Calculated properties

With HSE12s, we obtain for intermetallic MgMnPd₂ in R3̄m, rhombohedral a density of states within about 0.4 eV of the Fermi level of 0.327 states/eV per atom and a largest spin moment on one atom of 4.637 μB.

Calculations on intermetallic Rh₄CuAl₃ in R3̄m, rhombohedral with PET-MAD-S 1.6 (machine-learned potential) (remark: without LO-TO splitting) yield a highest zone-center phonon frequency of 341 cm-1.